Computed values

When the (110) surface of B2 TiZn in Pm-3m (13.2 Å film) is calculated with SCAN, the work function is 4.73 eV.